DFT results

- barium platinum phosphide (BaPtP) (P213), C_i^{×}, calculated in a cell of 24 atoms: DFT-PBE density of states within about 0.4 eV of the Fermi level 0.399 states/eV per atom
- Al4N3P (P3m1), neutral Al vacancy (site 4 of 4), 32-atom cell: DFT-PBEsol density of states within about 0.4 eV of the Fermi level 0.128 states/eV per atom
- CoNi3Al4 (R-3m), Mn substituting for Co, 1 in 4: DFT (LDA) density of states within about 0.4 eV of the Fermi level 0.542 states/eV per atom
- TiNbRu4Al2 (R-3m): r2SCAN+SOC (remark: doubtful) density of states within about 0.4 eV of the Fermi level 0.452 states/eV per atom
- ordered Sn0.125Si0.875 (P3m1): DFT-r2SCAN density of states within about 0.4 eV of the Fermi level 0.071 states/eV per atom
- magnesium aluminum boride (MgAl3B8) (P6/mmm): DFT-r2SCAN (remark: doubtful) density of states within about 0.4 eV of the Fermi level 0.098 states/eV per atom
- ordered Zr0.5Hf0.5Si (P21/m): DFT-r2SCAN density of states within about 0.4 eV of the Fermi level 0.262 states/eV per atom
- Cu (Fm-3m), Vac_Cu^{×}, calculated in a cell of 27 atoms: DFT-PBE density of states within about 0.4 eV of the Fermi level 0.264 states/eV per atom
- niobium tin sulfide (NbSn2S6) (P-3m1), In_Sn, 25% In substitution: vdW-DF-cx density of states within about 0.4 eV of the Fermi level 0.393 states/eV per atom
- intermetallic IrPd (P4/mmm): revTPSS density of states within about 0.4 eV of the Fermi level 1.354 states/eV per atom, Drude plasma energy (mean over directions) 7.463 eV, Drude plasma energy (in the basal plane) 7.528 eV, Drude plasma energy (along c) 7.331 eV, resistivity times mean free path, ρλ (mean over directions) 5.004 10⁻¹⁶ Ω m², resistivity times mean free path, ρλ (in the basal plane) 5.080 10⁻¹⁶ Ω m²
- As1 Ga5 N2 P2 (R3m), Vac_P^{×} (site 2 of 2), calculated in a cell of 40 atoms: DFT (LDA) density of states within about 0.4 eV of the Fermi level 0.127 states/eV per atom
- PtPd3Ni2Si3 (Amm2), neutral Pd vacancy (site 2 of 2), 36-atom cell: DFT-PBEsol density of states within about 0.4 eV of the Fermi level 0.252 states/eV per atom
- hcp Al, Vac_Al^{×}, calculated in a cell of 48 atoms: DFT-PBEsol (remark: doubtful) density of states within about 0.4 eV of the Fermi level 0.433 states/eV per atom
- intermetallic ZnBi (Pbca): DFT-PBEsol density of states within about 0.4 eV of the Fermi level 0.151 states/eV per atom
- C5 Mo1 Si4 (P3m1): DFT-r2SCAN density of states within about 0.4 eV of the Fermi level 0.216 states/eV per atom
- Hf2Ti5N7 (C2/m), C substituting for N (site 4 of 4), 14.3% C: DFT-PBE density of states within about 0.4 eV of the Fermi level 0.379 states/eV per atom
- Nb1 S1 Se1 (Pm): DFT-r2SCAN (remark: doubtful) density of states within about 0.4 eV of the Fermi level 0.586 states/eV per atom
- ordered Hf0.5Ti0.5Si (Pmc21): DFT-PBE density of states within about 0.4 eV of the Fermi level 0.352 states/eV per atom
- ordered PtNi3Ge0.5Si1.5 (Pm): DFT-PBEsol (remark: doubtful: the average over energy may be far from the value at the Fermi level itself, and can even change the other way) density of states within about 0.4 eV of the Fermi level 0.382 states/eV per atom
- Al3In (I4/mmm): DFT-PBEsol (remark: doubtful) density of states within about 0.4 eV of the Fermi level 0.449 states/eV per atom
- ordered Ge0.875Si0.125 (R3), As_Si, sublattice concentration 1/4: DFT-PBE (remark: doubtful) density of states within about 0.4 eV of the Fermi level 0.235 states/eV per atom
- intermetallic IrRhPt6 (P-6m2), O_i^{×}, calculated in a cell of 24 atoms: DFT-r2SCAN (remark: doubtful: the cells may differ in a second way, such as a distortion that only some of them made, so their differences needn't come from the stated change) density of states within about 0.4 eV of the Fermi level 0.967 states/eV per atom
- C2 N2 Nb3 V1 (P-6m2): DFT-PBEsol density of states within about 0.4 eV of the Fermi level 0.475 states/eV per atom
- B4 Fe4 Ni1 Pd1 Pt2 (Amm2): DFT-PBE density of states within about 0.4 eV of the Fermi level 0.688 states/eV per atom, spin polarisation near the Fermi level -33.97 %